Simulation summary

Crystal	Symmetry	System	Functional	Remark	Result	experiment
ordered TaAs0.5P0.5	-	(11-20) thin film, ~10 Å thick, outermost As replaced by Sb	DFT (PBEsol)	-	⟨dNN⟩ 2.521 angstrom; thickness d from the bottommost to the topmost atom 9.660 angstrom; shortest interatomic distance between a substituted site and the remainder of the film 2.828 angstrom	-
CsCl-type ZrRu	-	(110) slab, 9.1 Å thick	DFT-LDA	doubtful: it includes the strain energy of another functional's geometry	E_surf 2.5 J/m^2	-
ordered KBa1.5Sr1.5	R3m	-	DFT (PBE)	-	near-Fermi-level density of states (DOS, window half-width ≈ 0.4 eV) 1.443 states/eV per atom	-
NaLaZr2O6	I-42m	-	MACE-MPA-0 (machine-learned potential)	-	formation energy per atom -3.3 eV per atom	-
AuAlV2O7	C2	Zr substituting for V, 1 in 6	revPBE	-	net spin magnetic moment per cell 1 Bohr magnetons; maximum site-projected spin moment 0.443 Bohr magnetons	-
CoPtCu	P3m1	(11-20) slab, 4.0 Å thick	r2SCAN meta-GGA	doubtful: it includes the strain energy of another functional's geometry	E_surf 2.0 J/m^2	-
TiCoNi2Al2	P3m1	(11-20) surface, 8.2 Å film	vdW-DF2	doubtful: it includes the strain energy of another functional's geometry	E_surf 1.5 J/m^2	-
NaBiSSe	R3m	(11-20) slab, 8.2 Å thick	PBE+D3(BJ)	-	IP 4.8 eV	-
ordered Cd0.5Zn0.5O	R3m	P atom occupying an O lattice site (next to 3 Cd and 1 Zn), 1 out of 14	MACE-MPA-0 (machine-learned potential)	-	energy of substitution 3.9 eV	-
MgZnSn2O6	R3	-	DFT (PBE)	-	mass density 5.943 g/cm3; ⟨dNN⟩ 2.060 angstrom; lattice constant a 5.350 angstrom; cell length c 14.30 angstrom; mean interatomic distance between zinc and its 3 nearest neighbouring atoms 2.057 angstrom; mean interatomic distance between magnesium and its 3 nearest neighbouring atoms 2.076 angstrom	-
ordered In0.5Al0.5GaO3	R3	-	DFT (PBE)	-	electron band mass 0.23 m_0	-
Si3CGe2	P3m1	N atom occupying a C lattice site, biaxially strained by +2.25% in the ordered crystal's own (0001) plane, 1 out of 4	DFT (PBEsol)	-	lattice constant a 3.724 angstrom; cell length c 9.012 angstrom; mean dopant–nearest-neighbour distance 1.674 angstrom; per-atom volume change ΔV/V0 0.184 %	-
TaVN2	Pmm2	-	DFT (PBEsol)	-	volume 10 Å³ per atom	-
TaNb3V2C6	C2/m	(100) surface, 4.6 Å film	DFT (PBEsol)	-	E_vac − EF 4.3 eV	-
rubidium fluoride	Fm-3m	(001) slab, 10.9 Å thick	DFT-LDA	-	electron affinity (EA) 0.9 eV	-
InGa2Al2As5	R3m	Si substituting for Ga (site 1 of 2), 25% Si	PBE+D3(BJ)	-	computed electronic gap between occupied and empty levels 0.000 eV	-
Na3AgLi4S4	P-43m	-	DFT (PBE)	-	bulk elastic modulus 38 GPa	-
AgAl5S8	F-43m	neutral Al vacancy (6-fold site), 28-atom supercell	DFT (PBE)	-	average outward breathing displacement of the defect's nearest neighbours 0.032 angstrom; largest host-atom relaxation distance 0.181 angstrom	-
ordered Ge0.25Sn0.75	P2/m	neutral Ge vacancy, 32-atom supercell	DFT-LDA	-	near-Fermi-level density of states (DOS, window half-width ≈ 0.4 eV) 0.242 states/eV per atom	-
GeSiO4	I-4	neutral Si vacancy, 30-atom cell, from the pure elements	r2SCAN meta-GGA	-	E_f 12.8 eV	-
ordered W0.75Mo0.25	R-3m	(0001) slab, 4.6 Å thick	DFT (PBEsol)	-	E_vac − EF 4.1 eV	-
ordered Sn0.25Si0.75	Cm	Al atom occupying a Sn lattice site (site 1 of 3), 11.1% Al substitution	DFT (PBE)	-	near-Fermi-level density of states (DOS, window half-width ≈ 0.4 eV) 0.101 states/eV per atom	-
carbon	Ia-3	(001) slab, d_slab = 8.9 Å, hydrogen termination	r2SCAN meta-GGA	-	IP 3.5 eV	-
Sc3AlN4	I4/mmm	-	DFT (PBEsol)	-	lattice constant a 4.410 angstrom; cell length c 8.705 angstrom; mass density 4.274 g/cm3; ⟨dNN⟩ 2.147 angstrom; shortest interatomic contact 2.089 angstrom	-
Ag4Al3InTe8	C2	-	r2SCAN meta-GGA	-	formation energy per atom -0.4 eV per atom	-
brookite titania	-	(010) slab, 4.6 Å thick	DFT (PBE)	doubtful: it includes the strain energy of another functional's geometry	E_surf 0.7 J/m^2	TiO2 (brookite, Pbca): mean surface energy = 1 J/m² (calorimetry)
SnGe7	Pmm2	Ga substituting for Sn, 1 in 4	DFT (PBE)	-	lattice constant a 4.124 angstrom; cell length b 8.276 angstrom; cell length c 5.867 angstrom; mean dopant–neighbour distance over the 4 closest atoms 2.494 angstrom; per-atom volume change ΔV/V0 -1.406 %	-
boron nitride	P-6m2	2D slab, 5-layer	DFT (PBE)	-	IP 5.7 eV	-
ordered SnS1.25Se0.75	P3m1	2D slab, 2-layer	r2SCAN+rVV10	doubtful	IP 6.4 eV	-
copper disulphide	Pnnm	(100) slab, 4.7 Å thick	DFT (PBE)	-	E_surf 0.4 J/m^2	-
Ga	Cmce	(010) surface, 15.3 Å film	DFT-LDA	-	near-Fermi-level density of states (DOS, window half-width ≈ 0.2 eV) 0.548 states/eV per atom	-
NiPtGeSi	Pmn21	(100) slab, 3.6 Å thick	DFT (PBE)	-	near-Fermi-level density of states (DOS, window half-width ≈ 0.2 eV) 0.577 states/eV per atom	-